HSE06 predicts that Zn on Al's site next to interstitial H in alpha-Al2O3 (R-3c) (charge -1, spin 1/2, about C3 symmetry, nucleus: O with 4 Al at 1.88 to 1.99 Å and 1 H at 2.04 Å, 2.04 Å from the atom with the most spin, mean of 3 alike) (remark: this charge is never the stable one) has an isotropic ¹⁷O hyperfine coupling a of -37.8 MHz, an axial ¹⁷O hyperfine coupling b (A∥ = a + 2b) of -9.16 MHz, a quadrupole coupling eQVzz/h of ¹⁷O of 2.26 MHz, a field-gradient asymmetry η of 0.46, a net spin on the atom (in its Voronoi cell) of 0.050 electrons and a net s spin on the atom (in its PAW sphere) of 0.004 electrons.